- thermal ALD of TiSi2 on Si-terminated C49-TiSi2(021) (axes a < c < b) from Ti(C6H6)2, then Si2H6, doses: 10 Pa for 2 s then 100 Pa for 10 s, with 5 s purges: a mean-field microkinetic model on rev-vdW-DF2 (worse than guessing on published processes) (remark: this model missed its lab check; growth from the precursor alone may be false; the model has no sink for the precursor's carbon, so any that stays limits growth; no growth of TiSi2, with solid C favoured; that may be false, as this functional puts deposition too far uphill; the lack of growth may be false, as a ligand can't leave in the model) net growth per cycle of silicon at a deposition temperature of 200 °C 0.00 atoms/nm², net growth per cycle of titanium at a deposition temperature of 200 °C 0.00 atoms/nm², net growth per cycle of silicon at a deposition temperature of 300 °C 0.00 atoms/nm², net growth per cycle of titanium at a deposition temperature of 300 °C 0.00 atoms/nm²
- gaseous Si(NCO)2, name: bis(isocyanato)silicon: G0W0@ωB97X-D3(BJ)//ωB97X-D3(BJ) IE of occupied level 7, numbered from the top with degenerate levels merged 16.4 eV, IE of occupied level 8, numbered from the top with degenerate levels merged 17.3 eV, IE of occupied level 9, numbered from the top with degenerate levels merged 17.8 eV, IE of occupied level 10, numbered from the top with degenerate levels merged 18.4 eV
- bare β-Si3N4(0001), surface N atom (bonded to 2 Si, and to Ru of the adsorbate; 0.2 Å below the adsorbate-free surface's top heavy atom) beside intact adsorbed RuCp2, coverage 0.67 per nm²: r²SCAN+rVV10 (remark: the surface is metastable, as it has a lower form; partly dissociated, with a bond stretched by over 18%) shortest N–Si bond length 1.64 Å, max. N-Si bond distance 1.75 Å, surface–adsorbate N–Ru bond length 2.18 Å
- surface reaction Pt(cyclo[CH2CH2CHCHCH2CHCHCH])_ads → Pt_ads + cyclo[CH2CH2CHCHCH2CHCHCH]_ads on Pt(111): optB88-vdW//rev-vdW-DF2 (remark: the same calculation in rev-vdW-DF2 missed its lab check; the saddle has no imaginary mode on a rigid slab; the barrier may be too low, as DFT didn't follow the whole path; the barrier may be far too high, as the path may not begin at the reactant's lowest pose; DFT didn't follow the whole path) E_TS − E_IS, with the adsorbed reactant as initial state 1.37 eV
- sinoite (disilicon dinitride oxide), substitutional manganese on the silicon site (MnSi), charge -2, spin 5/2, about C1 symmetry, nucleus: Si with 1 O at 1.64 Å and 3 N at 1.65 to 1.75 Å, 3.07 Å from the atom with the most spin: HSE06 hybrid DFT (remark: the isotropic part lacks core polarization) isotropic HFCC of ²⁹Si -3.14 MHz, A_dip(²⁹Si) (A∥ = A_iso + 2A_dip) -0.51 MHz
- extra Ir atom in densified amorphous SiO2, mean over cells' lowest sites: DD-PBE0 on r²SCAN geometries (remark: not checked against measurements; the glass is a bond-switching model) triple donor level (+3/+2) above E_v 2.22 eV, double donor level (+2/+1) above E_v 4.37 eV, donor level (+1/0) above E_v 4.71 eV, acceptor level (0/-1) above E_v 6.76 eV
- Ge(100)-(2×1) slab with one OH at the same end of every dimer in a row and one H at the opposite end, C atom (in C4H10AlO; bonded to H, O and 2 C) of the adsorbed product of the step O-H* + AlMe2(OiPr) → O-AlMe(OiPr)* + CH4, coverage 0.78 per nm²: r²SCAN ΔSCF on r²SCAN+rVV10 geometries (remark: not checked against measurements; the product may have lower forms) E_B(C 1s) − E_B(C 1s of C bonded to H, O and 2 C in gaseous AlMe2(OiPr)) -1.29 eV, initial-state part of the C 1s shift (relative to C bonded to H, O and 2 C in gaseous AlMe2(OiPr)) -0.02 eV, final-state effect on the C 1s binding-energy shift with respect to C bonded to H, O and 2 C in gaseous dimethylaluminum isopropoxide -1.27 eV
- diamond (carbon), nitrogen–nitrogen complex (NC–NC), charge +1, D3d symmetry, atom: the other of the defect's two N, with 3 C as neighbours: r2SCAN meta-GGA highest local vibrational mode (LVM) frequency with only this atom allowed to move 930 1/cm, single-atom vibrational frequency along the axis of intermediate stiffness with all other atoms frozen 926 1/cm, Einstein wavenumber along the softest principal axis (all other atoms fixed) 769 1/cm
- (100) face of silicon in the 2×1 reconstruction, with each dimer passivated by one NH2 and one H and NH2 confined to one side of the row, etch step (*Si)2(*SiH)Si(NH2) + HCl(g) → (*Si)2SiCl(NH2) + *SiH2 (HCl breaking the Si-Si dimer bond), 1.18 nm² cell: transition-state theory on HSE06-D3(BJ)//r²SCAN+rVV10 (remark: r2SCAN+rVV10 missed its lab check on barriers; a higher saddle may lie on the way; a proton is already shared or passed in the adsorbed state) log10 of the elementary-step rate constant in s⁻¹ from the adsorbed state at T = 25 °C -11.3, log10 of the elementary-step rate constant in s⁻¹ from the adsorbed state at T = 250 °C -0.6, log10 of the elementary-step rate constant in s⁻¹ from the adsorbed state at T = 600 °C 5.2
- the gas-phase dissociative electron attachment e⁻ + BCl2(NHtBu) → BCl2 + NHtBu⁻: CCSD(T)//ωB97X-D3(BJ) (remark: not checked against measurements) thermochemical threshold E_th(0 K) 4.76 eV
- hydroxylated α-cristobalite SiO2(101) (single silanols, 4.9 OH/nm²), band of the C-C stretch of CH bonded to two C and Zr (mixed with the bend of CH bonded to two C and Zr; the higher in wavenumber of 2 such; 2 modes per cell) at the reacting site after the step O-SiMe3* + ZrCp(NMe2)3 → O-Zr(C5H5)(NMe2)2* + SiMe3(NMe2) (earlier: SiMe3(NMe2) binds at O-H and loses NMe2 as HNMe2), 1.6 nm² cell: rev-vdW-DF2 (remark: the product may have lower forms) d_avg of the bonds involved in the stretching mode 1.421 Å
- a single Mn adatom at a close-packed step of Al(100): transition-state theory on r²SCAN+rVV10 (remark: this method missed its lab check on barriers; the adatom is metastable, as it's lower once it enters or rearranges the surface; the prefactor is assumed, and may be tenfold off) k_ex,down per path (T = 25 °C) 4.2e+07 s⁻¹, k_ex,down per path (T = 100 °C) 4.4e+08 s⁻¹, k_ex,down per path (T = 250 °C) 6.2e+09 s⁻¹, k_ex,down per path (T = 400 °C) 2.7e+10 s⁻¹